## tetragonal HfIr₃Ga₂ [P4/mmm]
r2SCAN results
mean Bader basin volume (Hf): 12.2 Å³
mean Bader basin volume (Ir): 19.2 Å³
mean Bader basin volume (Ga): 9.9 Å³

## tetragonal Sr₂NiN₂ [I4/mmm]
r2SCAN results
mean Bader basin volume (Sr): 18.1 Å³
mean Bader basin volume (Ni): 19.0 Å³
mean Bader basin volume (N): 17.8 Å³

## orthorhombic Rh₂GaAl [Pmma]
r2SCAN results
mean Bader basin volume (Rh): 18.8 Å³
mean Bader basin volume (Ga): 10.8 Å³
mean Bader basin volume (Al): 5.0 Å³

## orthorhombic Ca₂VO₄Br [Pbcm]
r2SCAN results
mean Bader basin volume (Ca): 12.4 Å³
mean Bader basin volume (V): 7.2 Å³
mean Bader basin volume (O): 15.0 Å³
mean Bader basin volume (Br): 33.8 Å³

## tetragonal Mn₃Ta₂O₈ [I4₁/a]
r²SCAN+U results
mean Bader basin volume (Mn): 10.7 Å³
mean Bader basin volume (Ta): 9.1 Å³
mean Bader basin volume (O): 13.2 Å³

## ScIn2VO6 [R3]
r²SCAN+U results
mean Bader basin volume (Sc): 8.4 Å³
mean Bader basin volume (In): 12.1 Å³
mean Bader basin volume (V): 8.1 Å³
mean Bader basin volume (O): 12.9 Å³

## cubic Tl₂CdMnF₆ [Fm-3m]
r²SCAN+U results
mean Bader basin volume (Tl): 27.1 Å³
mean Bader basin volume (Cd): 13.6 Å³
mean Bader basin volume (Mn): 9.5 Å³
mean Bader basin volume (F): 14.0 Å³

## orthorhombic LiCrZrS₄ [Imma]
r2SCAN results
mean Bader basin volume (Li): 3.6 Å³
mean Bader basin volume (Cr): 9.9 Å³
mean Bader basin volume (Zr): 12.3 Å³
mean Bader basin volume (S): 28.2 Å³

## monoclinic BaCeI₄ [C2/c]
r²SCAN+U results
mean Bader basin volume (Ba): 29.3 Å³
mean Bader basin volume (Ce): 24.6 Å³
mean Bader basin volume (I): 48.6 Å³

## tetragonal Ni₂CuZn₅ [I4/mmm]
r2SCAN results
mean Bader basin volume (Ni): 12.7 Å³
mean Bader basin volume (Cu): 12.3 Å³
mean Bader basin volume (Zn): 12.1 Å³

## rhombohedral Y₂RhZn₁₆ [R3m]
r2SCAN results
mean Bader basin volume (Y): 16.3 Å³
mean Bader basin volume (Rh): 18.8 Å³
mean Bader basin volume (Zn): 15.1 Å³

## Ta2NbRu [Fm-3m]
r2SCAN results
mean Bader basin volume (Ta): 15.3 Å³
mean Bader basin volume (Nb): 15.9 Å³
mean Bader basin volume (Ru): 19.7 Å³